crystal	space group	system	method	remark	result
Zr₂HfY₃P₆	C2/m, No. 12	-	DFT-r2SCAN	-	density of states within about 0.4 eV of the Fermi energy 0.354 states/eV per atom; highest Gamma-point phonon wavenumber of the calculated cell 350.1 cm-1; ΔH_mix relative to YHfP₂ (R-3m) and YZrP₂ (R-3m) -0.38 meV per atom
AuBa₂Sb	Fm-3m, No. 225	(001)-plane biaxial strain: +4.5%	DFT-r2SCAN	-	calculated minimum direct band gap 1.154 eV
ordered In₀.₂₅Ga₀.₇₅Te₀.₂₅Se₀.₂₅S₀.₅	Cm, No. 8	-	rVV10	doubtful: the gap is so narrow that the bands may be inverted	m_h* (harmonic average over directions) 0.197 m_e
Ti2VRh9	P-3m1	-	MACE-MPA-0 (machine-learned potential)	-	E_f -0.5 eV atom⁻¹
ZnErAsO	R-3m, No. 166	constrained to the LaZnAsO lattice	DFT-r2SCAN	-	net magnetic moment μ 0.7 μB/atom
CrTi₃N₄	Pm-3m, No. 221	-	PBEsol+DMFT	-	largest long-lived d-shell local moment in the paramagnetic state 2.297 μ_B; largest equal-time local magnetic moment of any d shell 2.753 μ_B
CdRb₄P₂	R-3m, No. 166	-	DFT-HSE06	-	calculated energy band gap 1.2 eV
Cu₄P	I4/m, No. 87	constrained to the Cu₄As lattice	DFT-HSE06	-	lowest zone-center optical phonon frequency (negative if imaginary) -51.31 cm-1